{"formula": "bixbyite In2O3", "sg": "Ia-3", "case": "Ir on In's site, charge +1, spin 1/2, on the In site with 6 O at a mean 2.18 Å, about Ci symmetry, nucleus: In with 6 O at 2.11 to 2.29 Å, 3.35 Å from the atom with the most spin, mean of 2 alike", "xc": "PBEsol on HSE06 geometries", "remark": "the isotropic part lacks core polarization", "¹¹⁵In isotropic hyperfine constant [MHz]": 221, "axial hyperfine parameter b for indium-115 (with A∥ = a + 2b) [MHz]": 8.62}